Task: estimate the PBE result for Hf2ZrV2O10 [R3m].
Answer: maximum site-projected spin moment 1.109 μB

Task: estimate the PBEsol result for the barium hafnium niobium oxide Ba2HfNbO6 [P4/mmm, No. 123].
Answer: calculated density 7.679 g/cm³, mean distance to the closest neighbouring atom 2.214 Å, a-axis length 4.108 Å, lattice parameter c 8.227 Å and mean Ba-site bond distance (CN = 12) 2.906 Å